Computed values

## decomposition TiBr* ⟶ Ti* + Br* over N/Ti-terminated TiN(100)
optB88-vdW//rev-vdW-DF2 results
remark: this method puts whole depositions too far uphill
reaction energy with each species adsorbed separately: 0.97 eV

## elementary step CCN* → C2* + N* on the Si-terminated (011) surface of IrSi (axes b < a < c)
optB88-vdW//rev-vdW-DF2 results
remark: not checked against measurements
reaction energy with each species adsorbed separately: 1.29 eV

## amorphous SiO2 film surface with an areal OH density of 4.1/nm², reaction Ru(chd)(CO)3 → Ru(chd)(CO)2* + CO (Ru(chd)(CO)3 = tricarbonyl(1,3-cyclohexadiene)ruthenium) at a full inhibitor layer of (dimethylamino)trimethylsilane (bound by SiMe3(NMe2) + H* → SiC3H9* + C2H7N; 2.8 per nm²), 1.45 nm² cell
rev-vdW-DF2//r²SCAN+rVV10 results
remark: not checked against measurements; a product has no bond to the surface, and might desorb; one patch of a glass that a learned potential made; the slab has a lower form
E(separated products) − E(separated reactants): 1.67 eV

## otherwise pristine Si(001)-2×1 surface except for one Ge atom located just underneath the site, reaction H* + H* → H2(g) (recombinative desorption) at neighbouring atoms of two dimers in one row (Si-H and Si-H), 2.36 nm² cell
HSE06-D3(BJ)//r²SCAN+rVV10 results
remark: not checked against measurements; a bare dimer is flat rather than buckled in some state
reaction energy with products at infinite separation: 1.87 eV
reaction energy with products still adsorbed: 2.11 eV